Calculated properties

formula, system, functional, transition-state C–H bond length for the bond being broken [Å], H-O bond length in the transition state (forming bond) [Å], "rigid-slab imaginary frequency at the first-order saddle point, given as a positive number [cm⁻¹]", Bader charge on the adsorbate in the transition state (net) [e], E_ZPE(TS) − E_ZPE(IS) [eV]
reaction Ru(cymene)(chd)* + O* → Ru(cyclo[C(C(CH3)2)CHCHC(CH3)CHCH])(chd)* + OH* on Ru(0001), "chd: 1,3-cyclohexadiene, cymene: p-cymene", rev-vdW-DF2, 1.49, 1.35, 1473, -0.87, -0.15